Calculated properties

Compound	Case	Functional	Remark	E_seg relative to a substitutional site in bulk Cu (negative if bound) [eV]
Ga-doped Σ3 (111)[1-10] symmetric tilt grain boundary of fcc Cu	solute on a boundary-plane Cu site, areal density one per 0.66 nm²	r²SCAN	this method missed its lab check	0.00